Computed values

According to SevenNet-l3i5 (machine-learned potential), InAlPAs in Pmm2 has a volume of 24.9 Å³ per atom.

According to HSEsol, Pb2SnTiO6 in Amm2 has a calculated smallest direct gap of 3.128 eV.

At the PET-MAD-S 1.6 (machine-learned potential) level, ZrTaC2 in P4/mmm (-1.6% biaxial strain in the (001) plane) shows a volume of 11.7 Å³ per atom.

According to DFT-PBE, orthorhombic GeSiCSn in Pmm2, No. 25 has a density of states within about 0.2 eV of the Fermi level of 0.290 states/eV per atom and a mean Fermi velocity of 7.860 10⁵ m/s.

At the DFT-r2SCAN level, Cs4Rb2Cr2O7 in P21/c shows a magnetic moment of 0.00 μB per atom.

According to DFT-PBEsol, tetragonal InAl2PAs2 in I-4m2, No. 119 (external pressure of 2 GPa) has a calculated band gap of 1.24 eV.

According to WC, SbTaO4 in Pmn21 (remark: doubtful: it includes the strain energy of another functional's geometry) has a formation energy of -2.07 eV per atom.

According to DFT-PBEsol, rhombohedral MgZnGe2O6 in R3, No. 146 has a density of 5.575 g/cm³, a mean distance to the nearest neighbour of 1.903 Å, a lattice constant a of 4.969 Å, a lattice constant c of 13.83 Å and a mean distance from the Ge site to its 6 nearest neighbours of 1.912 Å.